DFT results

NbVO₄ in No. 12
functional: r2SCAN+U
mean atomic volume: 12.8 Å^3/atom